Simulation summary

## rhombohedral LiAuCl₂ (space group R3̄m, #166)
HSE06 results
theoretical E_g (direct): 4.54 eV

## cubic V₃Mn (space group Pm3̄n, #223)
r2SCAN results
enthalpy of formation: -0.06 eV per atom

## fergusonite YNbO₄ (space group C2/c, #15)
r2SCAN results
theoretical band gap E_g: 4.14 eV
observed: optical gap = 4.4 eV (luminescence excitation spectrum)

## tetragonal RbAuBr₂ (space group I4̄2m, #121)
HSE06 results
theoretical E_g (direct): 3.94 eV